BaNpVO6 (#149) was studied in DFT (r2SCAN), where its m(Np) equals 1.20 Bohr magnetons, its m(V) equals 0.69 Bohr magnetons and its m(O) equals -0.06 Bohr magnetons.